Simulation summary

Crystal; Theory; Remark; H-S distance (broken bond, in the product) [Å]; H-S Mayer bond order (broken bond, in the product); Ru-S distance (new bond in the product) [Å]; Ru-S Mayer bond order (new bond in the product); H-O distance (new bond in the product) [Å]; H-O Mayer bond order (new bond in the product)
formation of RuO3(OH)(SH) from RuO4 and H2S via gas-phase addition; ωB97X-D3(BJ); "a species has a lower, rearranged form; a ground state's spin is unsure"; 2.64; 0.00; 2.28; 1.08; 0.97; 0.95